At the r2SCAN level, the cubic INaO$_{6}$Pb$_{2}$ (110) surface in Pa$\bar{3}$ shows an ionization energy of 6.2 eV.

At the r2SCAN level, the orthorhombic AsHgP (211) surface in I2$_{1}$2$_{1}$2$_{1}$ shows a surface energy per unit area of 0.4 J/m2.